CoNi3Cu2 (space group P-3m1) by PBEsol → average volume per atom 10.7 Å³/atom